DFT results

Within PBE0-D3(BJ), the gas-phase reaction ZnHEt → ZnH + Et is found to have a Zn-C bond distance to the departing ligand in the reactant complex of 1.939 angstrom, a total WMBO to the leaving ligand of 0.51, an inverse compliance constant of the breaking bond of 220 N/m, a Bader charge of the leaving ligand in the reactant of -0.39 e and a De to unrelaxed fragments of 322 kJ mol⁻¹.